Calculated properties

At the r2SCAN meta-GGA level, tetragonal Cs2CrH5 (space group P4/mmm) shows a calculated least direct gap of 2.59 eV.

At the r2SCAN meta-GGA level, orthorhombic Pt5Cu2Ge (space group Pbam) shows a mean Bader charge (Pt) of -0.35 e, a mean Bader charge (Cu) of 0.46 e and a mean Bader charge (Ge) of 0.84 e.

According to r2SCAN meta-GGA, orthorhombic Pd6Cu5Ga (space group Cmmm) has a states at the Fermi level per eV per atom of its element (Pd 4d) of 0.14, a states at the Fermi level per eV per atom of its element (Cu 3d) of 0.14, a states at the Fermi level per eV per atom of its element (Ga 4s) of 0.064 and a states at the Fermi level per eV per atom of its element (Ga 4p) of 0.28.

At the HSE06 hybrid DFT level, monoclinic C10H12CuN4O4 (space group P21/c) shows a calculated least direct gap of 4.21 eV.

According to r2SCAN meta-GGA, orthorhombic SrHg2 (space group Imma) has a bulk modulus of 32 GPa.

According to r2SCAN meta-GGA, triclinic Ba2Mg7F18 (space group P-1) has a bulk modulus of 78 GPa.

At the r²SCAN+rVV10 level, triclinic C12H12FNO3 (space group P-1) shows a nearest neighbours (H–N) of 1.03 Å, a nearest neighbours (C–H) of 1.08 Å, a nearest neighbours (C–O) of 1.22 Å, a nearest neighbours (C–N) of 1.33 Å, a nearest neighbours (C–F) of 1.35 Å and a nearest neighbours (C–C) of 1.38 Å.

At the r2SCAN meta-GGA level, monoclinic Zn6Ga5Al (space group C2/m) shows a nearest neighbours (Zn–Al) of 2.64 Å and a nearest neighbours (Zn–Ga) of 2.65 Å.